First-principles data

We ran r²SCAN on GaSr4ON3 (Pbca, #61) and found that its pressure coefficient of the band gap dE_g/dP is 50.4 meV/GPa, its calculated volumetric deformation potential of the energy gap is -3.51 eV, its calculated hydrostatic deformation potential of the lowest direct gap (dE/d ln V) is -3.51 eV and its B is 69.6 GPa. We ran r2SCAN+rVV10 on Sr4Sb2S (Cmce) and found that its hole eff. mass (b direction) is 0.63 m_e, its effective mass of holes in the a direction is 1.5 m_e and its mh* along c is 2.1 m_e. We ran r²SCAN on ScMgPtAu (F-43m) and found that its average partial charge on scandium by Bader partitioning is 1.69 e, its average partial charge on magnesium by Bader partitioning is 1.61 e, its average partial charge on platinum by Bader partitioning is -1.82 e and its average partial charge on gold by Bader partitioning is -1.47 e. We ran r²SCAN on VNpTlO6 (C2, #5) and found that its V/N is 18 Å³/atom.